| Crystal | System | Theory | Remark | Result |
|---|---|---|---|---|
| the reaction AlH2(Me-amd)* → AlH2* + Me-amd* on Ru(0001) | Me-amd: N,N'-dimethylacetamidinate | harmonic transition-state theory on optB88-vdW//rev-vdW-DF2 | the same calculation in rev-vdW-DF2 missed its lab check on barriers | base-10 logarithm of the forward reaction rate constant in s⁻¹ at 200 °C 5.1; base-10 logarithm of the forward reaction rate constant in s⁻¹ at 300 °C 6.0; base-10 logarithm of the forward reaction rate constant in s⁻¹ at 400 °C 6.6; log10 of the reverse rate constant in s⁻¹ at 300 °C, per site at unit coverages 10.8; base-10 logarithm of the reactive sticking coefficient at 300 °C 0.0 |
| acetone adsorbed on Si(100)-(2×1), with one H on each dimer atom | associative (non-dissociative) adsorption at 0.85 nm⁻² | r2SCAN+rVV10 | at best metastable, as a reacted form is lower in r2SCAN+rVV10 | nearest nonbonded approach of adsorbate O to surface Si 3.18 Å |
| bare W(110) | full inhibitor layer of 1,3-diisopropylimidazol-2-ylidene (bound by IiPr → C9H15N2* + ½ H2), 1.48 nm² cell, 1.3 molecules per nm² | r2SCAN+rVV10 | - | maximum opening diameter after the weakest-bound molecule is lost 6.7 Å; fraction of surface area covered by the molecules' vdW spheres 0.71; widest opening diameter 3.4 Å; average adsorbate height above the surface (to the top atom of each molecule) 4.9 Å |
| α-Al₂O₃ | Fe_Al | r2SCAN | - | number of unpaired electrons in the +2 charge state 3; number of unpaired electrons in the +1 charge state 2; number of unpaired electrons in the 0 charge state 5; number of unpaired electrons in the -1 charge state 4; number of unpaired electrons in the -2 charge state 3; local magnetic moment on the Fe atom in charge state +2, within its PAW sphere 2.52 Bohr magnetons |
| the aqueous cleavage of the Si-Si bond of Si(OH)3-SiH3 (a cluster model of silicon) by water | 6 further explicit waters, in pure water, associative path | ωB97M-V/SMD//B3LYP-D4 | this method missed its lab check | electronic energy ΔE of the prereaction complex referenced to the free reactants -50.0 kJ mol⁻¹; electronic energy change from the isolated reactants to the first TS (silicon–oxygen bond formation and hydrogen transfer) 17.6 kJ mol⁻¹; ΔEel(separated reactants → intermediate adduct) 11.7 kJ mol⁻¹; electronic energy of the second transition state relative to the separated reactants (Si-Si breaks and H transfer) 37.9 kJ/mol; electronic energy of the product complex relative to the isolated reactants -159.4 kJ mol⁻¹ |
| Mg_Ga near the a-Al₂O₃/a-InGaZnO₄ interface | d_int = 2.3 Å (in a-InGaZnO₄, from interface #1) | HSE06 | one site in one model; a metastable level; the glass itself may hold the carrier; includes a wider rearrangement of the stack; this method missed its lab check | trap energy ET − EV for the +1/0 transition, with respect to the a-InGaZnO₄ valence band 2.10 eV |
| amorphous SiO₂ film surface with an areal OH density of 4.1/nm² | trimethylindium adsorbed, supercell area of 1.45 nm² | HSE06-D3(BJ)//r2SCAN+rVV10 | not checked against measurements; one patch of a glass that a learned potential made; the slab has a lower form | molecular E_ads, negative for exothermic adsorption -0.80 eV |
| tetragonal (P42/nmc) Hf0.5Zr0.5O2 with Al on 6.25% of the cation sites and compensating vacancies on 1.56% of the O sites | clamped to the polar phase's (111) plane at -2% biaxial strain, in its own lowest orientation, one quasi-random Hf15Zr15Al2O63 cell | r2SCAN | the same calculation in r2SCAN+rVV10 missed its lab check; the tetragonal cell is distorted, and is tetragonal only on average | mean static dielectric constant at fixed strain 29.2; static κ normal to the film at fixed strain, fourfold axis about 55° off the film normal 23.2; lowest principal low-frequency permittivity at constant strain, electronic plus ionic 18.4; ε2^S (static, ε1^S ≤ ε2^S ≤ ε3^S, principal values) 25.7; largest principal low-frequency dielectric constant, clamped (fixed strain) 43.3 |